Computed values

LaNi2SnGe (space group P4/nmm) by DFT-r2SCAN → ⟨V_Bader⟩(La) 21.2 Å^3, ⟨V_Bader⟩(Ni) 15.5 Å^3, ⟨V_Bader⟩(Sn) 21.7 Å^3, ⟨V_Bader⟩(Ge) 18.9 Å^3